Simulation summary

Calculations on WSi2O7 (space group P21) with r2SCAN+rVV10 yield a mean atomic volume of 12.8 A^3/atom.

Calculations on ordered In$_{0.25}$Al$_{0.75}$N (space group P2$_{1}$) with r²SCAN yield a mean atomic volume of 11.5 A^3/atom.

Calculations on Y2Mg4C3Se (space group P-3m1) with r2SCAN+rVV10 yield a mean atomic volume of 15.9 A^3/atom.

With r2SCAN+rVV10, we obtain for Hf$_{2}$PtS$_{5}$ (space group C2/m) a mean atomic volume of 22.2 A^3/atom.